zinc cobalt aluminum oxide Zn3Co2Al4O12 (C2/m, monoclinic) / r²SCAN+U / E_above_hull 0.0 meV/atom / density 5.16 g/cc
HfMn2SiC (Cmcm, orthorhombic) / r²SCAN / Mn quadrupolar coupling magnitude 23.4 MHz / highest-frequency Mn NQR line 6.36 MHz / main component V_zz of the EFG tensor at Si 3.24 ×10²¹ V/m² / asymmetry parameter η of the Si EFG tensor 0.77 / main component V_zz of the EFG tensor at C -2.57 ×10²¹ V/m² / asymmetry parameter η of the C EFG tensor 0.37
Y-Sn-Bi compound Y4SnBi2 (I-42d, tetragonal) / r²SCAN+rVV10 / closest Y–Sn contact distance 3.07 Å / closest Y–Bi contact distance 3.13 Å
Mn-Pd-Au compound Mn3Pd2Au3 (P-62m, hexagonal) / r²SCAN+SOC / magneto-crystalline anisotropy energy density K_MCA 0.98 MJ/m³ / MAE 0.26 meV per magnetic atom
La-Ag-Al compound La4AgAl (P21/m, monoclinic) / r²SCAN / interband contribution to ε_2 at 3 eV 9.6 / interband contribution to ε_2 at 5 eV 4.1
lithium silver nickel chloride Li2AgNiCl6 (P1, triclinic) / r²SCAN+U / electron effective mass 2.30 m₀
thallium uranium tin sulfide Tl3USn2S6 (C2/m, monoclinic) / r²SCAN+rVV10 / ⟨q_Bader⟩(Tl) 0.60 e / ⟨q_Bader⟩(U) 2.11 e / ⟨q_Bader⟩(Sn) 1.11 e / ⟨q_Bader⟩(S) -1.02 e
cesium actinium fluoride CsAc2F7 (Cmmm, orthorhombic) / r²SCAN / computed lowest direct bandgap including spin-orbit interaction 6.25 eV